Simulation summary

| crystal | case | theory | remark | result |
|---|---|---|---|---|
| interstitial O near the Al<sub>2</sub>SiO<sub>5</sub>/GaN(0001) interface | 5.4 Å into the GaN from interface 2, the N face, (000-1), of GaN against Al2SiO5, bonded to 4 Ga at charge +2, bonded to 3 Ga at charge -2 | HISS | one site in one model; the same calculation in HSE06 missed its lab check | (0/-2) charge transition level above the VBM of GaN 3.35 eV |
| a Ga vacancy near the interface of SiO2 on the polar faces of GaN | 3.9 Å into the GaN from interface 2, the N face, (000-1), of GaN against SiO2, at a site bonded to 4 N | r²SCAN | one site in one model; one charge is only metastable; the defect moves or rebonds away from this site; not converged with the cell's size; an unsure charge correction; the same calculation in HSE06 missed its lab check | (+4/+3) charge transition level above the VBM of GaN -0.36 eV |
| substitutional Si on the N site near the interface of Si<sub>3</sub>N<sub>4</sub> on the polar faces of GaN | Si<sub>3</sub>N<sub>4</sub>/GaN interface 1, gallium-polar (0001) orientation of the GaN, 3.9 Å into the GaN | r²SCAN | one site in one model; a metastable level in HSE06; includes a wider rearrangement of the stack; the same calculation in HSE06 missed its lab check | (+2/+1) charge transition level above the VBM of GaN 2.00 eV; (+1/0) charge transition level above the VBM of GaN 1.84 eV |
| O vacancy with added H and F near the interface of Al2O3 on GaN(0001) | 0.8 Å from the Ga-face GaN (0001) interface (interface 1) into the amorphous Al<sub>2</sub>O<sub>3</sub> | r²SCAN | one site in one model; the same calculation in HSE06 missed its lab check | (+2/0) charge transition level above the VBM of GaN 1.71 eV |